formula, space group, functional, cell volume per atom [Å^3/atom]
ScHfInGa, P4mm, r2SCAN, 20